Computed values

crystal & method & remark & κph at 300 K [W m⁻¹ K⁻¹] \\
\hline
amorphous FeNiP (atomic ratio Fe:Ni:P = 46:30:24) & DFT (r2SCAN) & a learned potential made the glass; this method failed its lab check & 0.82 \\
amorphous Co73Ge13Zr9B5 & DFT (r2SCAN) & a learned potential made the glass; this method failed its lab check & 0.84 \\
amorphous CoSiB (atomic ratio Co:Si:B = 79:5:16) & DFT (r2SCAN) & a learned potential made the glass; this method failed its lab check & 0.92 \\
amorphous Ta61Co22Al9Si8 & DFT (r2SCAN) & a learned potential made the glass; some cells are partly ordered; this method failed its lab check & 0.46 \\
amorphous CoCrB (atomic ratio Co:Cr:B = 51:34:15) & DFT (r2SCAN) & a learned potential made the glass; this method failed its lab check & 0.89 \\
amorphous Fe59Co21Zr13Ga7 & DFT (r2SCAN) & a learned potential made the glass; this method failed its lab check & 0.81 \\
amorphous FeCoNb (atomic ratio Fe:Co:Nb = 65:18:17) & DFT (r2SCAN) & a learned potential made the glass; this method failed its lab check & 0.86 \\
amorphous FeSiB (atomic ratio Fe:Si:B = 76:8:16) & DFT (r2SCAN) & a learned potential made the glass; this method failed its lab check & 0.93 \\